Calculated properties

We ran r2SCAN on the Sc-Co-Ru-In compound Sc$_{4}$CoRu$_{2}$In (R$\bar{3}$m) and found that its N(E$_{F}$) is 0.50 per eV per atom.

We ran r2SCAN on magnesium iridium tin silicide (Mg$_{2}$Ir$_{5}$SnSi$_{2}$) (P4/mbm) and found that its N(E$_{F}$) is 0.24 per eV per atom.

When the Ca-Sc-Ni-Al compound CaScNi$_{2}$Al$_{4}$ (Amm2) is calculated with r2SCAN, the N(E$_{F}$) is 0.49 per eV per atom.

We ran r2SCAN+rVV10 on 1T-palladium disulfide and found that its N(E$_{F}$) is 0.27 per eV per atom.

We ran r2SCAN on the Sc-Ru-Al compound Sc$_{4}$Ru$_{3}$Al (P4/mmm) and found that its N(E$_{F}$) is 0.60 per eV per atom.

When platinum tin antimonide (Pt$_{7}$SnSb$_{2}$) (I4/mmm) is calculated with r2SCAN, the N(E$_{F}$) is 0.21 per eV per atom.

We ran r2SCAN on calcium manganese scandium selenide (Ca$_{3}$MnSc$_{3}$Se$_{8}$) (R$\bar{3}$m) and found that its N(E$_{F}$) is 0.24 per eV per atom.

When the Mn-Ni-Au compound MnNi$_{4}$Au (F$\bar{4}$3m) is calculated with r2SCAN, the N(E$_{F}$) is 0.89 per eV per atom.

We ran r2SCAN on palladium antimonide (Pd$_{5}$Sb) (C2/m) and found that its N(E$_{F}$) is 0.47 per eV per atom.

When La3Pd2Cu9 (Immm) is calculated with r2SCAN, the N(E$_{F}$) is 0.38 per eV per atom.

We ran r2SCAN on MgTi2Ir5B2 (P4/mbm) and found that its N(E$_{F}$) is 0.17 per eV per atom.

When the Ba-Zn compound Ba$_{2}$Zn$_{3}$ (Immm) is calculated with r2SCAN, the N(E$_{F}$) is 0.56 per eV per atom.

We ran r2SCAN on the Zr-Rh-Au compound Zr$_{6}$Rh$_{5}$Au (Immm) and found that its N(E$_{F}$) is 0.91 per eV per atom.

When the Ba-Sr-Ca compound Ba$_{6}$SrCa$_{8}$ (R$\bar{3}$) is calculated with r2SCAN, the N(E$_{F}$) is 0.68 per eV per atom.

We ran r2SCAN on the Ba-Pd-Pt compound Ba$_{2}$Pd$_{5}$Pt$_{5}$ (Pmmm) and found that its N(E$_{F}$) is 0.66 per eV per atom.

We ran r2SCAN on the Fe-Ni-Cu compound FeNiCu$_{2}$ (R3m) and found that its N(E$_{F}$) is 0.56 per eV per atom.